{"formula": "CrRuFeAl", "sg": "F-43m", "xc": "WC", "mean atomic volume [Å^3/atom]": 12.0}
{"formula": "MgIr2O6", "sg": "P-421m", "xc": "N12", "mean atomic volume [Å^3/atom]": 10.5}
{"formula": "AsBr2ClSr3", "sg": "#123", "case": "+0.5% biaxial strain in the (001) plane", "xc": "HSE06", "cell length a [Å]": 6.206, "cell parameter along the c axis [Å]": 6.275, "crystal density [g/cm^3]": 3.663, "mean nearest-neighbor separation [Å]": 3.103, "minimum first-shell coordination distance d_min of Cl [Å]": 3.103, "longest Cl bond length in the first coordination shell [Å]": 3.103}
{"formula": "Al2Ru", "sg": "#139", "case": "-1% uniaxial strain along [110]", "xc": "PET-OMAD-S+D3(BJ) (machine-learned potential)", "mean atomic volume [Å^3/atom]": 13.2}
{"formula": "Ca4Se3", "sg": "#166", "case": "+1% biaxial strain in the (11-20) plane", "xc": "PBEsol", "electronic density of states near the Fermi level (within about 0.2 eV) [states/eV per atom]": 0.224, "E_strain [meV/atom]": 1.367, "average in-plane stress (tensile positive) [GPa]": 0.808}
{"formula": "Co2Fe2Si", "sg": "#166", "xc": "PET-OMat-S (machine-learned potential)", "polycrystalline shear modulus in the Voigt-Reuss-Hill approximation [GPa]": 87.94, "Young's modulus (Voigt–Reuss–Hill average) [GPa]": 228.7, "single-crystal elastic constant C11 [GPa]": 356.1, "single-crystal elastic constant C12 [GPa]": 139.7, "single-crystal elastic constant C13 [GPa]": 95.40, "single-crystal elastic constant C33 [GPa]": 347.7}
{"formula": "LaPdIn2Si", "sg": "I4mm", "xc": "PET-OMat-S (machine-learned potential)", "mean atomic volume [Å^3/atom]": 22.8}
{"formula": "Al2Ga3P2Sb3", "sg": "#119", "xc": "r2SCAN", "single-crystal elastic constant C13 [GPa]": 46.45, "single-crystal elastic constant C33 [GPa]": 104.2, "single-crystal elastic constant C44 [GPa]": 48.06, "Poisson's ratio ν_H in the Hill approximation": 0.247, "empirically estimated Vickers hardness [GPa]": 6.020, "longitudinal sound speed in the polycrystalline material [km s⁻¹]": 5.123}